Computed values

C40 CrSi2 in P6_222, +1% [0001] uniaxial strain | DFT-PBEsol | calculated band gap 0.35 eV [measured: unstrained CrSi2 (P6222): band gap = 0.3 eV (approximate value)]
rhombohedral Ag5Ge in R32 | WC (remark: doubtful: it includes the strain energy of another functional's geometry) | formation energy 0.04 eV per atom
monoclinic BiAs3Se6 in P2_1/m | DFT-HSE06 | lattice constant a 11.72 Å | lattice constant b 3.829 Å | lattice constant c 12.60 Å | density 5.594 g/cm³ | mean distance to the nearest neighbour 2.514 Å | β of the conventional cell 107.7 °
tetragonal Zr3Ru2Pt in P4/mmm, +3% (001) biaxial strain | r2SCAN-L | volume 18.2 Å³ per atom
hexagonal BaCuSb in P6_3/mmc | DFT-PBEsol | volume 28.1 Å³ per atom
orthorhombic ScAl2BP4 in Imm2 | DFT-r2SCAN | volume 19.2 Å³ per atom
SnMoS4, 2D slab | DFT-r2SCAN (remark: doubtful: the gap is so narrow that the bands may be crossed or inverted) | calculated smallest direct gap 0.290 eV
orthorhombic VRuFePt in Pmmm | MACE-MPA-0 (machine-learned potential) | shear modulus (Hill average) 114.3 GPa | Young's modulus (Hill average) 293.0 GPa | Poisson's ratio (Hill average) 0.282 | longitudinal speed of sound in a polycrystal 5.509 km/s | transverse speed of sound in a polycrystal 3.035 km/s | elastic Debye temperature 423.1 K
orthorhombic Li8TiSnO8 in Amm2 | DFT (LDA) | mean electron effective mass 0.75 electron masses
tetragonal Pd5Mn2Sb in I4/mmm | PET-OMat-S (machine-learned potential) (remark: not the ground state) | shear modulus (Hill average) 39.29 GPa | Young's modulus (Hill average) 106.5 GPa | elastic constant C11 160.7 GPa | elastic constant C12 91.96 GPa | elastic constant C13 112.1 GPa | elastic constant C33 157.8 GPa
trigonal CTi2 in P-3m1, in the CV2 lattice | DFT-HSE06 | elastic constant C13 178.8 GPa | elastic constant C33 521.8 GPa | elastic constant C44 82.93 GPa | Poisson's ratio (Hill average) 0.322 | longitudinal speed of sound in a polycrystal 9.148 km/s | transverse speed of sound in a polycrystal 4.690 km/s
tetragonal Ta5W3 in P4/mmm | DFT-r2SCAN | density of states within about 0.2 eV of the Fermi level 0.898 states/eV per atom
trigonal Ta3V7FeAl in P3m1 | DFT-HSE06 (remark: doubtful: it includes the strain energy of another functional's geometry) | formation energy -0.07 eV per atom
cubic AgInSn in F-43m | vdW-DF3-opt1 | volume 25.2 Å³ per atom
orthorhombic Fe2Co3PtNi2 in Cmmm | DFT (LDA) | bulk modulus 254 GPa
orthorhombic HfRhGe in Pnma | DFT-PBEsol | volume 16.1 Å³ per atom